Computed values

PET-OMAD-S (machine-learned potential) run on triclinic Zr7As4 in P-1, V_{Zr}[0] center (site 3 of 8), zirconium-rich, 44 atoms/cell finished: ΔEf = 2.69 eV
vdW-DF-cx run on tetragonal ordered Hf0.5Ti0.5Rh3 in P4/mmm finished: N(E) within ~0.4 eV of EF = 0.916 states/eV per atom
HSE06+D3(BJ) run on tetragonal ThNAt in P4/nmm, 2D form, 2L finished: calculated Eg^dir = 3.634 eV, mh* (harmonic average over directions) = 0.352 m0
rSCAN run on monoclinic WO2F2 in Cc, 2D form, 2L finished: calculated Eg^dir = 3.349 eV
HSE12s run on monoclinic NbZr2HfN4 in P2/m, O_{N} center (next to 2 Hf, 1 Nb and 3 Zr), 1 in every 16 substituted finished: N(E) within ~0.4 eV of EF = 0.293 states/eV per atom
DFT (PBEsol) run on KB6 in Pm-3m finished: N(E) within ~0.4 eV of EF = 0.277 states/eV per atom
DFT (PBEsol) run on CsHg2GaSe4, (001) film, about 9 Å thick (on the ordered crystal's own axes), with Cd for the outermost Hg finished: mean nearest-neighbor separation = 2.583 angstrom, vertical height h between the lowest and highest atoms = 7.361 angstrom, nearest-neighbor distance between a substituted site and the rest of the film = 2.456 angstrom
DFT (PBEsol) run on monoclinic Al2In6Sb3P3As2 in Cm finished: E_mix (ref. In3AlP3As and In3AlSb3As, both Amm2) = 40.74 meV per atom
GAM run on orthorhombic Zn2CdTe3 in Cmc2_1, (100) surface, t_film = 6.6 Å (remark: doubtful: it includes the strain energy of another functional's geometry) finished: surface formation energy = 0.15 J/m²
DFT (PBEsol) run on L10 AuCu in P4/mmm finished: elastic constant C33 = 181.6 GPa, elastic constant C44 = 74.58 GPa, Poisson's ratio from the Hill-averaged bulk and shear moduli = 0.396, longitudinal sound speed in the polycrystalline material = 3.836 km/s, transverse wave speed cT in a polycrystalline solid = 1.593 km/s, Debye temperature from elastic constants = 221.6 K
hybrid DFT (HSE06) run on PtSbAs in P213, neutral Pt-on-As antisite, 48-atom cell finished: calculated widest band gap in the vicinity of the Fermi level = 0.387 eV, calculated energy gap between occupied and unoccupied states = 0.000 eV
DFT (PBEsol) run on tetragonal Fe4ZrCaSi4 in P4/mmm, Ge_{Si} center (5-fold site), 1 in every 16 substituted (remark: doubtful: the cells may be in different spin or electronic states, so their differences needn't come from the stated change) finished: N(E) within ~0.4 eV of EF = 0.908 states/eV per atom, spin polarisation of the electronic states near the Fermi level = -2.84 %, cell spin magnetic moment = 0.897 μB, largest single-site spin moment (m_max) = 0.693 μB
DFT (PBEsol) run on triclinic NiZn4P7 in P1, two dopants in close proximity (remark: doubtful: the reference from which the result counts may be unsound) finished: pair interaction energy (negative = attractive) = -1.964 eV
r2SCAN+D3(BJ) run on orthorhombic GaSeF in Pnnm, 2D form, 2L finished: ionisation energy = 7.96 eV
DFT (PBEsol) run on tetragonal NbGdO4 finished: largest single-site spin moment (m_max) = 6.881 μB
DFT (PBEsol) run on Sr2Ag4In3Al in P-4m2, neutral Ag interstitial, 30-atom cell, from the pure elements finished: ΔEf = 0.96 eV
hybrid DFT (HSE06) run on hexagonal MoHf5N6 in P-62m, (10-10) surface, t_film = 13.8 Å (remark: doubtful: it includes the strain energy of another functional's geometry) finished: surface formation energy = 2.65 J/m²
WC run on Ni5Ru3 in Amm2 finished: N(E) within ~0.4 eV of EF = 1.585 states/eV per atom
PET-OMat-S+D3(BJ) (machine-learned potential) run on monoclinic MoWS2Te2 in Pm, 2D form, 2L finished: cleavage energy Ecl = 0.66 J/m²
MS-PBEl run on rhombohedral Pt2IrBa6 in R-3, La_{Ba} center, 1 in every 24 substituted (remark: doubtful: it includes the strain energy of another functional's geometry) finished: energy of substitution = -0.60 eV
r2SCAN+SOC run on SrRhAs in P213 finished: atomic volume = 23.2 Å^3/atom
rev-vdW-DF2 run on trigonal Ti2TaSr3O9 in P-3m1, Ta_{Ti}[0] center, 45-atom supercell finished: N(E) within ~0.4 eV of EF = 0.206 states/eV per atom
DFT (r2SCAN) run on rhombohedral AuNi2PtSc4 in R-3m finished: atomic volume = 17.2 Å^3/atom
PET-OMat-S (machine-learned potential) run on trigonal CuAgIr3Ru5 in P3m1 finished: arithmetic mean of the Voigt and Reuss shear moduli = 113.3 GPa, Young's modulus E in the Hill approximation = 294.3 GPa, elastic constant C11 = 454.7 GPa, elastic constant C12 = 164.5 GPa, elastic constant C13 = 144.0 GPa, elastic constant C33 = 386.5 GPa
DFT (r2SCAN) run on Y2AuZn in Fm-3m, (110) surface, 5.0 Å film finished: mean nearest-neighbor separation = 2.894 angstrom, slab thickness between the outermost nuclei = 2.580 angstrom, shortest interatomic distance = 2.852 angstrom
r2SCAN+rVV10 run on tetragonal ScY3Mg2 in P4/mmm finished: N(E) within ~0.4 eV of EF = 1.247 states/eV per atom
DFT (r2SCAN) run on orthorhombic Ni4Pd2PtFe in Pmmm, Au_{Ni} center (next to 4 Ni, 4 Pd and 4 Pt), 1 in every 16 substituted finished: N(E) within ~0.4 eV of EF = 0.872 states/eV per atom, spin polarisation of the electronic states near the Fermi level = -63.10 %, cell spin magnetic moment = 28.84 μB, largest single-site spin moment (m_max) = 3.332 μB
DFT (PBEsol) run on tetragonal CuPt2Hf in I4/mmm finished: formation energy = -0.87 eV per atom
r2SCAN+SOC run on tetragonal In3La12Mg in P4/mmm, Hf_{La} center (site 2 of 5), 8.33% Hf substitution finished: N(E) within ~0.4 eV of EF = 1.223 states/eV per atom
r2SCAN+SOC run on tetragonal Au4Rh in I4/m (remark: doubtful: it includes the strain energy of another functional's geometry) finished: formation energy = 0.08 eV per atom
hybrid DFT (HSE06) run on tetragonal Ir4La2AsP3 in P-4m2 finished: N(E) within ~0.4 eV of EF = 0.305 states/eV per atom
DFT (r2SCAN) run on orthorhombic Pt2Nb in Immm, (110) surface, t_film = 6.8 Å finished: calculated band gap = 0.00 eV